Within r2SCAN+rVV10, the Ag2F (01-11)/HfSe3 (001) interface is found to have a shortest distance across of 2.73 Å and an interface dipole of -0.596 eV. the ScSb (100)/SrO (100) interface was studied in r2SCAN+rVV10, where its shortest distance across equals 1.92 Å and its interface dipole equals 2.16 eV. P63/mmc Hf(10-11) on Pm-3m SrZrO3(110) was studied in r2SCAN+rVV10, where its shortest distance across equals 2.05 Å and its interface dipole equals 1.41 eV. the Hf5Si3 (10-10)/Cu2HgGeS4 (001) interface was studied in r2SCAN+rVV10, where its shortest distance across equals 2.28 Å and its interface dipole equals -1.28 eV. Pm-3m ScPt3(100) on R-3m RbDyS2(10-11) was studied in r2SCAN+rVV10, where its shortest distance across equals 2.33 Å and its interface dipole equals 2.46 eV. Within r2SCAN+rVV10, the Fe3Al2Si4 (010)/InGaSb2 (112) [zincblende (110)] interface is found to have a shortest distance across of 2.34 Å and an interface dipole of -0.122 eV. Within r2SCAN+rVV10, P21/c Co2Al9(001) on I-42m Cu2CdSnTe4(001) is found to have a shortest distance across of 2.44 Å and an interface dipole of -0.338 eV. the Bi2Ru2O7 (100)/CaHCl (001) interface was studied in r2SCAN+rVV10, where its shortest distance across equals 2.47 Å and its interface dipole equals -0.187 eV. Within r2SCAN+rVV10, the ZrGe2 (010)/Pb2ZrTiO6 (110) [perovskite (100)] interface is found to have a shortest distance across of 2.12 Å and an interface dipole of 1.22 eV. the Gd2BiO2 (101)/InSe (0001) [P6_3/mmc] interface was studied in r2SCAN+rVV10, where its shortest distance across equals 3.10 Å and its interface dipole equals -1.74 eV. Within r2SCAN+rVV10, P63/mmc Ho(10-10) on Pa-3 FeS2(100) is found to have a shortest distance across of 2.55 Å and an interface dipole of -1.23 eV. the TaAs (103)/BeTe (110) interface was studied in r2SCAN+rVV10, where its shortest distance across equals 2.25 Å and its interface dipole equals 0.309 eV. the CoSi2 (111)/cubic ZrO2 (111) interface, lattice match 2 was studied in r2SCAN+rVV10, where its shortest distance across equals 1.70 Å and its interface dipole equals 1.12 eV. the ZrSi2 (001)/YCuS2 (101) interface, lattice match 2 was studied in r2SCAN+rVV10, where its shortest distance across equals 2.23 Å and its interface dipole equals 0.202 eV. Fm-3m Al(110) on Cmcm Sr2Ta2O7(010) was studied in r2SCAN+rVV10, where its shortest distance across equals 1.84 Å and its interface dipole equals 1.03 eV. the Mg (10-11)/KSnAs (10-10) interface was studied in r2SCAN+rVV10, where its shortest distance across equals 2.79 Å and its interface dipole equals 0.953 eV. the Tl (0001)/Hf2N2S (0001) interface was studied in r2SCAN+rVV10, where its shortest distance across equals 2.70 Å and its interface dipole equals -0.619 eV. Within r2SCAN+rVV10, the MgB2 (0001)/CuScO2 (11-22) interface is found to have a shortest distance across of 1.40 Å and an interface dipole of 1.76 eV. Within r2SCAN+rVV10, the LaSe (100)/Ba2OTe (001) interface is found to have a shortest distance across of 3.25 Å and an interface dipole of 0.179 eV. the TiW (110) [bcc (110)]/trigonal Si3N4 (10-10) interface was studied in r2SCAN+rVV10, where its shortest distance across equals 2.03 Å and its interface dipole equals -1.18 eV. I4/mmm Ba2PbO4(001) on P41212 SiO2(001) was studied in r2SCAN+rVV10, where its shortest distance across equals 1.61 Å. Pm-3m ScPd3(100) on R-3m NaLuS2(10-14) was studied in r2SCAN+rVV10, where its shortest distance across equals 2.56 Å and its interface dipole equals 0.774 eV. Within r2SCAN+rVV10, the Ta4AlC3 (0001)/Bi2Al4O9 (100) interface is found to have a shortest distance across of 2.71 Å and an interface dipole of 0.743 eV. Within r2SCAN+rVV10, the W5Si3 (101)/MgSiN2 (010) interface is found to have a shortest distance across of 1.92 Å and an interface dipole of 1.51 eV. the TiTc (100)/BaAgP (10-10) interface was studied in r2SCAN+rVV10, where its shortest distance across equals 2.44 Å and its interface dipole equals 0.398 eV. the rhombohedral LaAlO3 (01-12)/CaMg2As2 (0001) interface was studied in r2SCAN+rVV10, where its shortest distance across equals 1.93 Å. Within r2SCAN+rVV10, the IrO2 (110)/GaSe (0001) [P6_3/mmc] interface is found to have a shortest distance across of 2.95 Å and an interface dipole of 0.598 eV. Within r2SCAN+rVV10, the Al (110)/BaAgP (10-12) interface, lattice match 3 is found to have a shortest distance across of 2.41 Å and an interface dipole of 1.24 eV. Within r2SCAN+rVV10, the Hf (0001)/BaO2 (001) interface is found to have a shortest distance across of 1.95 Å and an interface dipole of 1.83 eV. the NbP (103)/RbF (100) interface was studied in r2SCAN+rVV10, where its shortest distance across equals 2.05 Å and its interface dipole equals 2.46 eV. Within r2SCAN+rVV10, the ScSe (100)/FeGa3 (001) interface is found to have a shortest distance across of 2.47 Å and an interface dipole of -1.34 eV. the MoSi2 (101)/SiO2 (101) [I-42d] interface, lattice match 3 was studied in r2SCAN+rVV10, where its shortest distance across equals 1.67 Å.